{"formula": "Pd₈NiPt₃", "sg": "P1, No. 1", "xc": "SevenNet-l3i5 (machine-learned potential)", "bulk modulus [GPa]": 181}